DFT (r2SCAN) run on Cu at the coincidence boundary between Rh (111) and TiN (001), one solute atom per 1.00 nm², matched at 16:11 surface cells, rotated by 4.3°, TiN strained by 2.4% and -0.8% (remark: not checked against measurements; an idealized interface, with no sites tried inside the TiN) finished: segregation energy from a substitutional site in bulk Rh (negative if bound) (most stable site) = -0.25 eV
DFT (r2SCAN) run on germanium at the coincidence-lattice interface of rhodium (111) with the oxygen-terminated (0001) face of α-quartz SiO2, substituting for Rh 1.1 Å from the interface plane, one solute atom per 0.81 nm², matched at 13:4 surface cells, rotated by 13.9°, SiO2 strained by -1.5% and -1.5% (remark: not checked against measurements; an idealized interface, with no sites tried inside the SiO2; may depend strongly on the coverage) finished: segregation energy from a substitutional site in bulk Rh (negative if bound) = -0.38 eV
DFT (r2SCAN) run on Pd at the Σ11 (113)[1-10] symmetric tilt grain boundary of fcc Rh, one solute atom per 0.84 nm² (remark: this method missed its lab check) finished: segregation energy from a substitutional site in bulk Rh (negative if bound) (most stable site) = -0.17 eV